ωB97M-V//ωB97X-D3(BJ) gives gaseous Ir(iPr-amd)(CO)2 (name: dicarbonyl(N,N'-diisopropylacetamidinato)iridium) a N 2p contribution to the orbital from which the electron is removed in vertical ionisation of 70 %, an Ir 5d contribution to the orbital from which the electron is removed in vertical ionisation of 15 %, a C 2p contribution to the orbital from which the electron is removed in vertical ionisation of 8 % and a hole-orbital RMS radius (vertical ionisation) of 2.0 angstrom.

ωB97M-V//ωB97X-D3(BJ) predicts that gaseous SnCl3(NCO) (name: trichloro(isocyanato)tin) has a N 2p contribution to the orbital from which the electron is removed in vertical ionisation of 56 %, an O 2p contribution to the orbital from which the electron is removed in vertical ionisation of 33 %, a Cl 3p contribution to the orbital from which the electron is removed in vertical ionisation of 7 % and a hole-orbital RMS radius (vertical ionisation) of 1.7 angstrom.

ωB97M-V//ωB97X-D3(BJ) predicts that gaseous Sn(NHMe)4 (name: tetrakis(methylamido)tin) has a N 2p contribution to the orbital from which the electron is removed in vertical ionisation of 86 %, a H 1s contribution to the orbital from which the electron is removed in vertical ionisation of 10 % and a hole-orbital RMS radius (vertical ionisation) of 2.2 angstrom.

ωB97M-V//ωB97X-D3(BJ) predicts that gaseous Mg(NH2)2 (name: diamidomagnesium) has a N 2p contribution to the orbital from which the electron is removed in vertical ionisation of 98 % and a hole-orbital RMS radius (vertical ionisation) of 2.2 angstrom.

ωB97M-V//ωB97X-D3(BJ) gives gaseous GaH2(NMe2) (name: (dimethylamido)dihydridogallium) a N 2p contribution to the orbital from which the electron is removed in vertical ionisation of 69 %, a H 1s contribution to the orbital from which the electron is removed in vertical ionisation of 18 %, a Ga 4p contribution to the orbital from which the electron is removed in vertical ionisation of 8 % and a hole-orbital RMS radius (vertical ionisation) of 1.5 angstrom.

ωB97M-V//ωB97X-D3(BJ) predicts that gaseous SiH3(NC4H8) (name: (pyrrolidino)silane) has a N 2p contribution to the orbital from which the electron is removed in vertical ionisation of 68 %, a H 1s contribution to the orbital from which the electron is removed in vertical ionisation of 24 %, a C 2p contribution to the orbital from which the electron is removed in vertical ionisation of 5 % and a hole-orbital RMS radius (vertical ionisation) of 1.6 angstrom.

ωB97M-V//ωB97X-D3(BJ) gives gaseous Hf(NH2)2(NMe2)2 (name: diamidobis(dimethylamido)hafnium) a N 2p contribution to the orbital from which the electron is removed in vertical ionisation of 72 %, a H 1s contribution to the orbital from which the electron is removed in vertical ionisation of 17 %, a Hf 5d contribution to the orbital from which the electron is removed in vertical ionisation of 6 % and a hole-orbital RMS radius (vertical ionisation) of 1.7 angstrom.

ωB97M-V//ωB97X-D3(BJ) predicts that gaseous LaCl2(NMe2) (name: dichloro(dimethylamido)lanthanum) has a N 2p contribution to the orbital from which the electron is removed in vertical ionisation of 68 %, a H 1s contribution to the orbital from which the electron is removed in vertical ionisation of 17 %, a La 5d contribution to the orbital from which the electron is removed in vertical ionisation of 9 % and a hole-orbital RMS radius (vertical ionisation) of 1.6 angstrom.

ωB97M-V//ωB97X-D3(BJ) predicts that gaseous AlCl2(NSi2H6) (name: dichloro(disilylamido)aluminium) has a N 2p contribution to the orbital from which the electron is removed in vertical ionisation of 63 %, a H 1s contribution to the orbital from which the electron is removed in vertical ionisation of 28 % and a hole-orbital RMS radius (vertical ionisation) of 1.9 angstrom.

ωB97M-V//ωB97X-D3(BJ) predicts that gaseous NbCl4(NCO) (name: tetrachloro(isocyanato)niobium) has a N 2p contribution to the orbital from which the electron is removed in vertical ionisation of 46 %, a Cl 3p contribution to the orbital from which the electron is removed in vertical ionisation of 25 %, an O 2p contribution to the orbital from which the electron is removed in vertical ionisation of 24 % and a hole-orbital RMS radius (vertical ionisation) of 2.1 angstrom.

ωB97M-V//ωB97X-D3(BJ) gives gaseous InH2(NHtBu) (name: (tert-butylamido)dihydridoindium) a N 2p contribution to the orbital from which the electron is removed in vertical ionisation of 77 %, a C 2p contribution to the orbital from which the electron is removed in vertical ionisation of 10 %, an In 5p contribution to the orbital from which the electron is removed in vertical ionisation of 8 % and a hole-orbital RMS radius (vertical ionisation) of 1.5 angstrom.

ωB97M-V//ωB97X-D3(BJ) gives gaseous MoF5(NCO) (name: pentafluoro(isocyanato)molybdenum) a N 2p contribution to the orbital from which the electron is removed in vertical ionisation of 54 %, an O 2p contribution to the orbital from which the electron is removed in vertical ionisation of 29 %, a F 2p contribution to the orbital from which the electron is removed in vertical ionisation of 10 % and a hole-orbital RMS radius (vertical ionisation) of 1.7 angstrom.

ωB97M-V//ωB97X-D3(BJ) gives gaseous SiH3(NsBu2) (name: (di-sec-butylamino)silane (DSBAS)) a N 2p contribution to the orbital from which the electron is removed in vertical ionisation of 68 %, a C 2p contribution to the orbital from which the electron is removed in vertical ionisation of 16 %, a H 1s contribution to the orbital from which the electron is removed in vertical ionisation of 10 % and a hole-orbital RMS radius (vertical ionisation) of 1.7 angstrom.

ωB97M-V//ωB97X-D3(BJ) gives gaseous TaCl4(NH2) (name: amidotetrachlorotantalum) a N 2p contribution to the orbital from which the electron is removed in vertical ionisation of 69 %, a Cl 3p contribution to the orbital from which the electron is removed in vertical ionisation of 26 %, a Ta 5d contribution to the orbital from which the electron is removed in vertical ionisation of 5 % and a hole-orbital RMS radius (vertical ionisation) of 1.8 angstrom.

ωB97M-V//ωB97X-D3(BJ) predicts that gaseous InH2(NH2) (name: amidodihydridoindium) has a N 2p contribution to the orbital from which the electron is removed in vertical ionisation of 92 %, an In 5p contribution to the orbital from which the electron is removed in vertical ionisation of 7 % and a hole-orbital RMS radius (vertical ionisation) of 1.2 angstrom.

ωB97M-V//ωB97X-D3(BJ) predicts that gaseous Si(NH2)(OMe)3 (name: aminotrimethoxysilane) has a N 2p contribution to the orbital from which the electron is removed in vertical ionisation of 67 %, an O 2p contribution to the orbital from which the electron is removed in vertical ionisation of 26 % and a hole-orbital RMS radius (vertical ionisation) of 1.7 angstrom.

ωB97M-V//ωB97X-D3(BJ) predicts that gaseous SiF3(NH2) (name: aminotrifluorosilane) has a N 2p contribution to the orbital from which the electron is removed in vertical ionisation of 89 %, a F 2p contribution to the orbital from which the electron is removed in vertical ionisation of 6 % and a hole-orbital RMS radius (vertical ionisation) of 1.2 angstrom.

ωB97M-V//ωB97X-D3(BJ) predicts that gaseous Nb(NtBu)F3 (name: (tert-butylimido)trifluoroniobium) has a N 2p contribution to the orbital from which the electron is removed in vertical ionisation of 50 %, a Nb 4d contribution to the orbital from which the electron is removed in vertical ionisation of 18 %, a C 2p contribution to the orbital from which the electron is removed in vertical ionisation of 17 %, a F 2p contribution to the orbital from which the electron is removed in vertical ionisation of 8 % and a hole-orbital RMS radius (vertical ionisation) of 1.7 angstrom.

ωB97M-V//ωB97X-D3(BJ) gives gaseous SiCl3(Me-amd) (name: trichloro(N,N'-dimethylacetamidinato)silane) a N 2p contribution to the orbital from which the electron is removed in vertical ionisation of 82 %, a H 1s contribution to the orbital from which the electron is removed in vertical ionisation of 11 % and a hole-orbital RMS radius (vertical ionisation) of 1.8 angstrom.

ωB97M-V//ωB97X-D3(BJ) predicts that gaseous GaCl2(NC4H8) (name: dichloro(pyrrolidino)gallium) has a N 2p contribution to the orbital from which the electron is removed in vertical ionisation of 69 %, a H 1s contribution to the orbital from which the electron is removed in vertical ionisation of 12 %, a C 2p contribution to the orbital from which the electron is removed in vertical ionisation of 7 %, a Ga 4p contribution to the orbital from which the electron is removed in vertical ionisation of 4 % and a hole-orbital RMS radius (vertical ionisation) of 1.6 angstrom.

ωB97M-V//ωB97X-D3(BJ) gives gaseous Hf(EtCp)(NMe2)3 (name: tris(dimethylamido)(ethylcyclopentadienyl)hafnium) a N 2p contribution to the orbital from which the electron is removed in vertical ionisation of 69 %, a H 1s contribution to the orbital from which the electron is removed in vertical ionisation of 16 %, a C 2p contribution to the orbital from which the electron is removed in vertical ionisation of 10 % and a hole-orbital RMS radius (vertical ionisation) of 2.1 angstrom.

ωB97M-V//ωB97X-D3(BJ) gives gaseous SnMe2(NH2)2 (name: diamidodimethyltin) a N 2p contribution to the orbital from which the electron is removed in vertical ionisation of 98 % and a hole-orbital RMS radius (vertical ionisation) of 2.0 angstrom.

ωB97M-V//ωB97X-D3(BJ) predicts that gaseous SnCl3(NHtBu) (name: (tert-butylamido)trichlorotin) has a N 2p contribution to the orbital from which the electron is removed in vertical ionisation of 73 %, a C 2p contribution to the orbital from which the electron is removed in vertical ionisation of 12 %, a Cl 3p contribution to the orbital from which the electron is removed in vertical ionisation of 5 % and a hole-orbital RMS radius (vertical ionisation) of 1.6 angstrom.

ωB97M-V//ωB97X-D3(BJ) gives gaseous SiH3(iPr-amd) (name: (N,N'-diisopropylacetamidinato)silane) a N 2p contribution to the orbital from which the electron is removed in vertical ionisation of 81 %, a C 2p contribution to the orbital from which the electron is removed in vertical ionisation of 11 %, a H 1s contribution to the orbital from which the electron is removed in vertical ionisation of 5 % and a hole-orbital RMS radius (vertical ionisation) of 1.9 angstrom.